DFT results

formula & symmetry & case & functional & remark & result & observed \\
\hline
Pb4SnSeTe4 & R-3m & Ga substituting for Sn, 1 in 4 & r2SCAN & - & ΔE$_{sub}$ 0.56 eV & - \\
CsTlTe & P3m1 & (11-20) surface, 14.9 Å film & r2SCAN & - & conduction band minimum below the vacuum level 1.77 eV & - \\
GaAl$_2$P$_3$(1 1 0) surface & C222$_1$ & film thickness 5.2 Å & HSE06 & - & average nearest-neighbour interatomic distance 2.280 Å; z$_{max}$ − z$_{min}$ of the slab's atomic positions 4.719 Å; shortest interatomic distance 2.258 Å & - \\
ZrSnSe$_4$ & I-4 & Ga substituting for Sn (Ga$_\text{Sn}$), 1 in every 5 substituted & PET-OMat-S (machine-learned potential) & doubtful: it relaxed to a cell whose proportions differ from the given one's by over 8% & ΔE$_{sub}$ 0.10 eV & - \\
Y$_2$SiSe & I4$_1$/amd & - & r2SCAN & - & a 5.810 Å; cell length c 11.71 Å; ρ 4.786 g/cm3; average nearest-neighbour interatomic distance 2.875 Å; shortest interatomic distance 2.865 Å & - \\
Zr$_2$PtSi$_2$(1 0 0) surface & P4/mbm & film thickness 9.5 Å & PBEsol & - & DOS within ~0.2 eV of E$_F$ 0.552 states/eV per atom & - \\
SbS2 & C2/m & sheet, 2 layers & r²SCAN+rVV10 & doubtful & conduction band minimum below the vacuum level 3.83 eV & - \\
Ti$_4$IrCu & P4/mmm & - & SevenNet-l3i5 (machine-learned potential) & - & elastic modulus C$_{44}$ 56.29 GPa; Poisson's ratio (Voigt–Reuss–Hill average) 0.374; isotropic aggregate V$_P$ 4.940 km s⁻¹; S-wave velocity of the polycrystalline material 2.213 km s⁻¹; Debye temperature from elastic wave velocities 296.6 K & - \\
Sn$_2$Si$_7$C(11-20) surface & R3m & film thickness 3.8 Å & HSE06 & doubtful: it includes the strain energy of another functional's geometry & surface energy γ 1.05 J m-2 & - \\
NpSb$_2$ & Cmce & - & r2SCAN & - & DOS within ~0.4 eV of E$_F$ 0.613 states/eV per atom; spin polarization P close to the Fermi level 60.18 %; largest local spin magnetic moment μ$_{spin}$ 3.732 Bohr magnetons & ordered moment 1.9 μB (LaSb2 type, for Np) \\
Co$_3$CdN & Pm-3m & C substituting for N (C$_\text{N}$), 1 in every 7 substituted & r2SCAN & - & ΔE$_{sub}$ 0.48 eV & - \\
BaCaZn(0 1 0) surface & C2/m & film thickness 8.9 Å & HSE06 & - & calculated bandgap 0.00 eV & - \\
LiInSe2 & R-3m & - & HSE06 & - & calculated min. direct gap 1.873 eV & LiInSe2 (Pna21): band gap 2.86 eV \\
ordered Mg$_{0.25}$Cd$_{0.125}$Zn$_{0.625}$O & R3m & neutral vacant O site (Va$_\text{O}$) (site 8 of 8), 48-site supercell, all Δμ = 0 relative to the elemental phases & WC & doubtful: it includes the strain energy of another functional's geometry & E$_{form}$ 2.20 eV & - \\
Bi2Te3-type In2Te3 & R-3m & Au substituting for In, 25% Au & HSE06+D3(BJ) & - & DOS within ~0.4 eV of E$_F$ 0.320 states/eV per atom & - \\
ScGeBiTe$_4$ & - & nanosheet & PBEsol & doubtful & conduction band minimum below the vacuum level 4.80 eV & - \\